Computed values

melt-quenched amorphous InGaZnO4 (quench rate 3 K/ps), Ga atom (bonded to 4 O; 2.76 Å from the defect) at an O vacancy holding one H (charge +1; as H on metal; the missing O was bonded to 3 Ga; nearest metals Ga at 1.6 Å, Ga at 2.1 Å, Ga at 2.7 Å, Ga at 2.8 Å and In at 3.3 Å)
functional: LAK on r2SCAN geometries
remark: such values missed their lab check; a learned potential made the glass; includes a lasting rearrangement of the glass
⁷¹Ga quadrupole coupling C_Q (eQV_zz/h): 14.2 MHz